DFT results

Ga3GdO6 (Cm) / PBEsol / mean distance from the Gd site to its 6 nearest neighbours 2.262 Å